First-principles data

Compound; Space group; System; Theory; Remark; Result
CuLa₃GeSe₇; P6₃, #173; point defect V(Ge), in the growth that favours it most; r²SCAN+rVV10 with HSE06 band edges; -; "energy of formation for net charge +2 with the electron chemical potential at the VBM 1.05 eV; energy of formation for net charge +1 with the electron chemical potential at the VBM 1.60 eV; energy of formation for net charge 0 with the electron chemical potential at the VBM 2.46 eV; energy of formation for net charge -1 with the electron chemical potential at the VBM 3.74 eV; energy of formation for net charge -2 with the electron chemical potential at the VBM 4.32 eV; energy of formation for net charge -4 with the electron chemical potential at the VBM 7.25 eV"
Ge₃TeSe₂; P3m1, #156; point defect Se(Te), in the growth that favours it most; r²SCAN+rVV10 with HSE06 band edges; Its formation energy is below zero at every Fermi level, so either the crystal takes up this defect in bulk, or a competing phase that would limit it isn't listed; energy of formation for net charge 0 with the electron chemical potential at the VBM -0.12 eV